Calculated properties

Formula & Symmetry & Method & Contrast of the reticle's dense line/space pattern [%] & Mask's best-focus shift between two pitches [nm] \\
\hline
NbO & Pm-3m & Meep, on r2SCAN & 96.2 & 6.6 \\
GeSn$_2$Ta$_5$ & I4/mcm, No. 140 & Meep, on r2SCAN & 96.6 & 5.1 \\
Ru4GaGe3 & P4/mmm & Meep, on r2SCAN+rVV10 & 99.1 & 8.4 \\
TaCuSi & I4/mmm & Meep, on r2SCAN & 95.3 & 5.6 \\
B$_4$Hf$_3$In & P$\bar{6}$m2, No. 187 & Meep, on r2SCAN & 96.8 & 5.7 \\
B19 IrW & - & Meep, on r2SCAN & 91.0 & 9.4 \\
Ir$_2$LaSi$_2$ & I4/mmm, No. 139 & Meep, on r2SCAN & 95.9 & 6.1 \\
BiLa$_{12}$Ni$_5$ & Immm, No. 71 & Meep, on r2SCAN & 94.1 & 17.5 \\